Computed values

compound, system, functional, remark, minimum adsorbate–surface Si–Ru distance [Å], minimum adsorbate–surface H–Ru distance [Å], max. Si-H bond length (adsorbate) [Å], d_Si–Si of the adsorbed species [Å]
SiH3SiH2 adsorbed on Ru(0001) with an O precoverage of 5.9 nm⁻², A = 1.02 nm², rev-vdW-DF2, an adsorbate has partly split, 2.32, 1.70, 1.81, 2.83